According to r2SCAN+U+rVV10, TlHg2MnCl8 (space group P-1, #2) has an energy above hull of 65 meV/atom, a density of 5.14 g/cm³ and a formation energy with spin-orbit coupling of -0.956 eV/atom.